Calculated properties

Mg₃CdSe₄ (P4̄3m, #215), neutral Cd vacancy, 32-atom cell, chemical potentials of the pure elements
functional: r2SCAN+rVV10
remark: doubtful: it includes the strain energy of another functional's geometry
defect formation enthalpy ΔHf: 4.36 eV

AsS₂ (P2₁, #4), vanadium on the As site (site 3 of 4), 1 in every 8 substituted
functional: r2SCAN+rVV10
theoretical max. energy gap near EF: 0.410 eV
theoretical electronic gap between occupied and empty levels: 0.410 eV

CsRbV₂N₄ (F4̄3m, #216)
functional: hybrid DFT (HSE06)
volume: 17.5 Å^3/atom

β-zinc diphosphide (P2₁/c, #14), Hg on the Zn site (site 2 of 2), 1 in every 16 substituted
functional: DFT (PBEsol)
remark: doubtful: the cell isn't fully relaxed
substitution energy E_sub: 0.76 eV

Fe2Ga3 (P-3m1)
functional: hybrid DFT (HSE06)
theoretical bandgap: 0.00 eV

CaPt₂Au₄ (I4/mmm, #139)
functional: r2SCAN-L
heat of formation: -0.39 eV atom⁻¹

Pt₂GaSi (P2₁/m, #11)
functional: MS1
density of electronic states g(E) within roughly 0.2 eV on either side of the Fermi level: 0.221 states/eV per atom

HfAu5 (Cmmm), (010) surface, 12.0 Å film
functional: TASK
WF: 4.55 eV